1. BaNiInO4 in P3, No. 143: r2SCAN+U mass per unit volume 6.86 g/cm3, energy relative to competing phases 90 meV per atom, density of states at the Fermi energy 0.12 per eV per atom
2. CoSb2Te5 in P-1: r2SCAN+rVV10 formation enthalpy -0.1 eV atom⁻¹
3. ZnNbN in P4mm: r²SCAN formation enthalpy -0.6 eV atom⁻¹
4. Ta8Zn11 in P-6m2, No. 187, no spin: r²SCAN mass per unit volume 12.59 g/cm3, atomisation energy per atom 4.36 eV atom⁻¹, density of states at the Fermi energy 0.352 per eV per atom